Calculated properties

Q: What does r2SCAN+D4 give for Ba6Te2S3Se (C2) (remark: doubtful)?
A: The electron effective mass m* is 0.43 m0.

Task: estimate the r2SCAN meta-GGA result for ordered Ba0.5Sr0.5AgP0.5As0.5 (No. 44).
Answer: electron effective mass m* 0.05 m0

Task: estimate the rVV10 result for ordered LuSBr0.5I0.5 (No. 25).
Answer: electron effective mass m* 0.59 m0

Task: estimate the GGA-PBEsol result for K4CaSnSe2Te2 (No. 6).
Answer: electron effective mass m* 0.75 m0